Simulation summary

- monoclinic hafnium oxide, Y–Zr defect pair (Y_Hf–Zr_Hf): PBE0 (remark: the host may rearrange around Y_Hf(+1)) association energy (positive means attraction) for (Y_Hf–Zr_Hf)⁺ from Y_Hf⁺ + Zr_Hf⁰ -0.02 eV